DFT results

Crystal	Symmetry	Theory	Remark	Result
Au3ZnAl2	P4/mmm	GAM	-	lowest zone-centre optic mode frequency (negative when imaginary) 59.37 cm-1
tetragonal Co₂Ge₂Lu	No. 139	HSE06	without LO-TO splitting	maximum zone-center phonon frequency (no LO-TO splitting) 326 cm-1
Bi4Sb2S3	P-3m1	rVV10	without LO-TO splitting	maximum zone-center phonon frequency (no LO-TO splitting) 207 cm-1
monoclinic C₂HfNbTa	No. 5	r2SCAN+SOC	-	volume 13.8 Å³/atom
orthorhombic Ag₂HgS₂SiTe₂	No. 42	PBEsol	-	heat of formation -0.18 eV atom⁻¹
cubic NbTaVW	No. 216	PBEsol	-	electronic DOS in a window of about ±0.2 eV centered on the Fermi energy 1.170 states/eV per atom; mean Fermi velocity ⟨v_F⟩ 5.206 10⁵ m/s; G_VRH 61.15 GPa; VRH Young's modulus 168.1 GPa; elastic stiffness c11 331.3 GPa; elastic stiffness c12 169.2 GPa
monoclinic Br₃IOTlW	No. 8	HSE06	doubtful: it includes the strain energy of another functional's geometry	heat of formation -0.90 eV atom⁻¹
tetragonal NaLiSO₄ (sodium lithium sulfate)	No. 82	MACE-MPA-0 (machine-learned potential)	-	compression modulus 37 GPa